Computed values

Au5Ag2 in C2/c | r²SCAN | theoretical density 16.29 g cm⁻³ | formation energy ΔEcp relative to the most competing phases 13 meV/atom | cohesive energy per atom 3.31 eV atom⁻¹ | N(EF) 0.27 per eV per atom
Cd2ZnTe2Se in Cmc21 | r²SCAN+rVV10 | theoretical density 5.74 g cm⁻³ | formation energy ΔEcp relative to the most competing phases 30 meV/atom | cohesive energy per atom 2.60 eV atom⁻¹